formula, symmetry, method, result
InAlS2, P3m1, optB86b-vdW, formation energy -0.78 eV/atom
TiRuTeO7, C2, r²SCAN+rVV10, volume 10.8 Å³/atom
triclinic InIrO, P1̄, DFT (r2SCAN), density 12.30 g/cm³; energy above competing phases 111 meV/atom; cohesive energy 5.08 eV/atom; states at Fermi level 0.32 per eV per atom
ScAs3S6, P21/m, r²SCAN+rVV10, volume 22.7 Å³/atom